bare TiN(100) versus amorphous SiO2 with 4.1 OH per nm², initial uptake of tricarbonyl(trimethylenemethane)ruthenium after the inhibitor trichloro(propyl)silane (100 Pa; a full layer wherever it stays), precursor at 10 Pa | transition-state theory on rev-vdW-DF2//r2SCAN+rVV10 (no better than guessing on published processes) (remark: this method missed its lab check on sticking probabilities; first steps on ideal surfaces, not a film's selectivity; one patch of a glass that a learned potential made; the limits are for a further step that takes 1 s or no time; the reference surface relaxed to a lower form; the slab has a lower form; this approach missed its lab check on selectivity; uptake on TiN(100) is rough) | lower limit of log10(uptake rate on TiN(100) / uptake rate on SiO$_2$) at 250 °C: -6.7 | lower limit of log10(uptake rate on TiN(100) / uptake rate on SiO$_2$) at 350 °C: -7.5 | upper end of the estimated range of log10 of the TiN(100)-to-SiO$_2$ uptake rate ratio at 250 °C: -2.5 | upper end of the estimated range of log10 of the TiN(100)-to-SiO$_2$ uptake rate ratio at 350 °C: -0.1